{"formula": "Re2SSe3", "case": "sheet", "xc": "DFT (PBE)", "remark": "doubtful", "electron work function [eV]": 4.11}
{"formula": "TiS2", "case": "ultrathin sheet", "xc": "DFT-LDA", "remark": "doubtful", "electron work function [eV]": 5.94}
{"formula": "HfMoS4", "case": "ultrathin sheet, +1.5% biaxial strain in its plane", "xc": "DFT-LDA", "electron work function [eV]": 6.42}
{"formula": "Hf2SSe2Te", "case": "sheet", "xc": "DFT-LDA", "remark": "doubtful", "electron work function [eV]": 5.09}
{"formula": "HfPtSe3Te", "case": "ultrathin sheet", "xc": "DFT-LDA", "remark": "doubtful", "electron work function [eV]": 4.66}
{"formula": "WPtS4", "case": "ultrathin sheet", "xc": "DFT (r2SCAN)", "remark": "doubtful", "electron work function [eV]": 4.81}
{"formula": "TaS2", "case": "ultrathin sheet", "xc": "DFT (PBE)", "electron work function [eV]": 5.14}
{"formula": "Hf3S2Se2Te2", "case": "ultrathin sheet, -1% biaxial strain in its plane", "xc": "DFT (PBEsol)", "electron work function [eV]": 4.95}